At the DD-r2SCAN + one-dimensional multiphonon theory with HSE06 coupling level, indium incorporated on the zinc sublattice neighboring a vacant oxygen site in zincite (zinc(II) oxide) (M<sub>tot</sub> = 1 μ_B at q = +2, M<sub>tot</sub> = 0 μ_B at q = +1) (remark: one charge is never the lowest (negative U); the pair isn't bound at some charges; from an extrapolated curve; such values missed their lab check badly, and real capture can be far faster) shows a hole-capture cross section of the +1 charge state at 300 K, direct multiphonon process of 9.2e-19 cm².

According to HSE06 + one-dimensional multiphonon theory, sulfur incorporated on the oxygen sublattice in hafnium zirconate in Pc (at an O site coordinated by 2 Hf and 1 Zr (mean distance 2.11 Å), magnetic moment 0 μB in charge state +2 and 1 μB in charge state +1, metastable configuration in charge state +1) (remark: a lower electronic state was found; one charge is never the lowest (negative U); the carrier changes its orbital on the way; one vibration describes it poorly; the host also self-traps holes; such values missed their lab check badly, and real capture can be far faster) has a hole-capture cross section of the +1 charge state at 300 K, direct multiphonon process of 8.4e-17 cm², a hole-capture cross section of the +1 charge state at 150 K, direct multiphonon process of 2.8e-17 cm², a hole-capture cross section of the +1 charge state at 450 K, direct multiphonon process of 1.3e-16 cm², a direct multiphonon rate coefficient for hole capture at T = 300 K into the defect with initial charge q = +1 of 6.2e-10 cm³/s and an apparent activation energy E<sub>σ</sub> for hole capture at charge +1, from the cross-section near 300 K of 0.03 eV.

At the HSE06 + one-dimensional multiphonon theory level, nitrogen incorporated on the oxygen sublattice neighboring a vacant indium site in cubic indium sesquioxide (at the In site with 6 O neighbors (average distance 2.19 Å), spin moment 1 μB in the +3 charge state and 0 μB in the +2 charge state) (remark: it has rearranged away from the named sites; one charge is never the lowest (negative U); the same atoms are lower as another defect; other routes probably dominate; such values missed their lab check badly, and real capture can be far faster) shows a direct MPE electron capture cross section at 300 K (initial charge +3) of 9.2e-18 cm², a direct MPE electron capture cross section at 150 K (initial charge +3) of 7.4e-19 cm², a direct MPE electron capture cross section at 450 K (initial charge +3) of 6.3e-17 cm², a direct multiphonon electron capture coefficient at 300 K for the defect in charge state +3 of 2.3e-10 cm³/s and an E<sub>a</sub> of the electron capture cross section around 300 K, defect initially in charge state +3 of 0.12 eV.

At the HISS + one-dimensional multiphonon theory with HSE06 coupling level, zinc incorporated on the tin sublattice in rutile stannic oxide in P4<sub>2</sub>/mnm (M<sub>tot</sub> = 2 μ_B at q = 0, M<sub>tot</sub> = 1 μ_B at q = -1) (remark: the same atoms are lower as another defect; from an extrapolated curve; near or past the s-wave limit, so it only shows fast capture; such values missed their lab check badly, and real capture can be far faster) shows a hole-capture cross section of the -1 charge state at 300 K, direct multiphonon process of 2e-13 cm².

At the r2SCAN + one-dimensional multiphonon theory with HSE06 coupling level, fluorine incorporated on the oxygen sublattice neighboring a vacant gallium site in monoclinic gallia (mean bond lengths 1.84 Å to the 4 O neighbours of the Ga site and 1.91 Å to the 3 Ga neighbours of the O site, net magnetization 3 μB at charge +1 and 2 μB at charge 0, metastable configuration of charge 0) (remark: the spin is unsure; the host also self-traps holes; from an extrapolated curve; other routes probably dominate; such values missed their lab check badly, and real capture can be far faster) shows a hole-capture cross section of the 0 charge state at 300 K, direct multiphonon process of 1.4e-19 cm².

According to HISS + one-dimensional multiphonon theory with HSE06 coupling, tungsten incorporated on the titanium sublattice in rutile titania (M<sub>tot</sub> = 0 μ_B at q = +2, M<sub>tot</sub> = 1 μ_B at q = +1) (remark: depends on the cell's size; from an extrapolated curve; other routes probably dominate; such values missed their lab check badly, and real capture can be far faster) has a direct MPE electron capture cross section at 300 K (initial charge +2) of 7.5e-15 cm².

At the HSE06 + one-dimensional multiphonon theory level, chlorine incorporated on the oxygen sublattice in monoclinic zirconium oxide in P2<sub>1</sub>/c (at the O site with 3 Zr neighbors (average distance 2.09 Å), spin moment 1 μB in the +2 charge state and 0 μB in the +1 charge state) (remark: one charge is never the lowest (negative U); the host also self-traps holes; from an extrapolated curve; such values missed their lab check badly, and real capture can be far faster) shows a hole-capture cross section of the +1 charge state at 300 K, direct multiphonon process of 1.4e-18 cm², a hole-capture cross section of the +1 charge state at 150 K, direct multiphonon process of 2.4e-20 cm², a hole-capture cross section of the +1 charge state at 450 K, direct multiphonon process of 9.7e-18 cm², a direct multiphonon rate coefficient for hole capture at T = 300 K into the defect with initial charge q = +1 of 9.1e-12 cm³/s and an apparent activation energy E<sub>σ</sub> for hole capture at charge +1, from the cross-section near 300 K of 0.14 eV.

According to HISS + one-dimensional multiphonon theory with HSE06 coupling, germanium incorporated on the lanthanum sublattice in hexagonal lanthanum(III) oxide (M<sub>tot</sub> = 1 μ_B at q = -2, M<sub>tot</sub> = 0 μ_B at q = -3) (remark: one charge is never the lowest (negative U); it has rearranged away from the named sites; such values missed their lab check badly, and real capture can be far faster) has a direct MPE electron capture cross section at 300 K (initial charge -2) of 6.3e-18 cm².